First-principles data

rev-vdW-DF2 with spin-orbit coupling run on stack of 7 WS2 monolayers arranged as AbA BcB CaC AbA BcB CaC AbA, sites lettered from the bottom, anions in capitals (remark: not checked against measurements) finished: ⟨φ⟩_2 − ⟨φ⟩_1 (layer averages of the electrostatic potential at the atoms, numbered from the lowest layer) = -51.8 mV, ⟨φ⟩_3 − ⟨φ⟩_2 (layer averages of the electrostatic potential at the atoms, numbered from the lowest layer) = -60.6 mV, ⟨φ⟩_4 − ⟨φ⟩_3 (layer averages of the electrostatic potential at the atoms, numbered from the lowest layer) = -60.7 mV, ⟨φ⟩_5 − ⟨φ⟩_4 (layer averages of the electrostatic potential at the atoms, numbered from the lowest layer) = -60.7 mV, ⟨φ⟩_6 − ⟨φ⟩_5 (layer averages of the electrostatic potential at the atoms, numbered from the lowest layer) = -60.8 mV, ⟨φ⟩_7 − ⟨φ⟩_6 (layer averages of the electrostatic potential at the atoms, numbered from the lowest layer) = -68.5 mV
rev-vdW-DF2 with spin-orbit coupling run on 5-monolayer-thick MoS2 film stacked AbA/BcB/AbA/CaC/AcA from bottom to top, sites lettered from the bottom, anions in capitals (remark: not checked against measurements) finished: ⟨φ⟩_2 − ⟨φ⟩_1 (layer averages of the electrostatic potential at the atoms, numbered from the lowest layer) = -51.0 mV, ⟨φ⟩_3 − ⟨φ⟩_2 (layer averages of the electrostatic potential at the atoms, numbered from the lowest layer) = 61.4 mV, ⟨φ⟩_4 − ⟨φ⟩_3 (layer averages of the electrostatic potential at the atoms, numbered from the lowest layer) = 61.5 mV, ⟨φ⟩_5 − ⟨φ⟩_4 (layer averages of the electrostatic potential at the atoms, numbered from the lowest layer) = -9.0 mV
r2SCAN+rVV10 run on stack of 7 WSe2 monolayers arranged as AbA BcB CaC AbA BcB CaC AbA, sites lettered from the bottom, anions in capitals (remark: not checked against measurements) finished: ⟨φ⟩_2 − ⟨φ⟩_1 (layer averages of the electrostatic potential at the atoms, numbered from the lowest layer) = -40.4 mV, upward e⁻ transfer (layer 1 → layer 2) = 1.35 ×10¹² cm⁻², ⟨φ⟩_3 − ⟨φ⟩_2 (layer averages of the electrostatic potential at the atoms, numbered from the lowest layer) = -49.1 mV, upward e⁻ transfer (layer 2 → layer 3) = 1.46 ×10¹² cm⁻², ⟨φ⟩_4 − ⟨φ⟩_3 (layer averages of the electrostatic potential at the atoms, numbered from the lowest layer) = -49.6 mV, upward e⁻ transfer (layer 3 → layer 4) = 1.47 ×10¹² cm⁻²
HSE06 on r2SCAN+rVV10 geometries run on 5-layer stack of BN in Ab Bc Cb Ba Ac stacking, sites lettered from the bottom, anions in capitals (remark: not checked against measurements) finished: ⟨φ⟩_2 − ⟨φ⟩_1 (layer averages of the electrostatic potential at the atoms, numbered from the lowest layer) = 132.3 mV, ⟨φ⟩_3 − ⟨φ⟩_2 (layer averages of the electrostatic potential at the atoms, numbered from the lowest layer) = 5.3 mV, ⟨φ⟩_4 − ⟨φ⟩_3 (layer averages of the electrostatic potential at the atoms, numbered from the lowest layer) = 114.7 mV, ⟨φ⟩_5 − ⟨φ⟩_4 (layer averages of the electrostatic potential at the atoms, numbered from the lowest layer) = 91.3 mV